Computed values

At the DFT (PBEsol) level, Hg3 S2 Se2 Zn1 [C2] shows a theoretical band gap of 0.0 eV.
At the hybrid DFT (HSE06) level, Sc incorporated on the Mg sublattice (Sc_Mg) in rocksaline MgMoN₂ (x_Sc = 25%) (remark: doubtful) shows a theoretical widest gap near the Fermi level of 0.563 eV.
According to MACE-MPA-0 (machine-learned potential), a (001)-oriented surface of Cu3 Ni1 Pt2 [I4₁/amd] (film thickness 16.5 Å) has a surface energy of 1.5 J/m².
According to DFT (PBEsol), Mo1 Ti2 Zn2 Zr1 [Cmmm] has a formation energy of -0.2 eV per atom.
According to hybrid DFT (HSE06), As1 Ba1 Sb1 [P2₁/m] (remark: doubtful) has a density of states within about 0.2 eV of the Fermi level of 0.227 states/eV per atom.
According to DFT (PBEsol), a (100) film of Ag1 Au6 In2 (≈9 Å thick, In → Cd substitution at the outermost In sites) has a mean distance to the nearest neighbour of 2.785 Å, a height between the outermost atoms of 7.479 Å and a distance from a replaced site to the nearest atom of the rest of the film of 2.834 Å.
At the PET-OMat-S (machine-learned potential) level, Al1 N4 Sc1 Sn1 Zn1 [Pm] shows a formation energy of -0.7 eV per atom.
At the hybrid DFT (HSE06) level, the (100) surface of Ruddlesden-Popper Ba2SnO4 [I4/mmm] (10.4 Å film) shows a theoretical smallest direct gap of 3.662 eV.
According to MACE-MPA-0 (machine-learned potential), a neutral Al-on-In antisite (Al_In) (next to 2 N and 2 P) in Al2 In2 N3 P1 [Pm] (biaxially strained by -2.4% in the (001) plane (ordered-cell indices), supercell of 32 atoms, chemical potentials of the pure elements) has a formation energy of -3.0 eV.
According to TM, a (001)-oriented surface of Po1 Y1 [Fm-3m] (film thickness 12.5 Å) has a work function of 3.3 eV.
At the DFT (r2SCAN) level, a (100)-oriented surface of Br3 Pb1 Tl1 [Cmcm] (film thickness 8.7 Å) shows an ionization potential of 6.3 eV.
According to MACE-MPA-0+D3(BJ) (machine-learned potential), a sheet of Bi2 S2 Te1 [R-3m] (3 monolayers) has a cleavage energy of 0.3 J/m².
At the vdW-DF3-opt1 level, La incorporated on the Ba sublattice (La_Ba) in Au1 Ba2 Sb1 [P4/mmm] (1 in every 16 substituted) (remark: doubtful: it includes the strain energy of another functional's geometry) shows a substitution energy of 0.0 eV.
At the PBEsol+D3(BJ) level, a (100)-oriented surface of Bi1 In1 Se3 [Pnma] (film thickness 9.8 Å) (remark: doubtful: it includes the strain energy of another functional's geometry) shows a surface energy of 0.8 J/m².
At the DFT (r2SCAN) level, a neutral vacant Si site (Va_Si) (site 2 of 4) in Si8 Ti5 W3 [Pmm2] (calculated in a cell of 32 atoms) shows a density of states within about 0.4 eV of the Fermi level of 0.579 states/eV per atom.
At the PET-OMat-S (machine-learned potential) level, a neutral vacant Ni site (Va_Ni) in Ni2 Si3 [P6₃/mmc] (40-atom host supercell, Si-rich regime) shows a formation energy of 1.1 eV.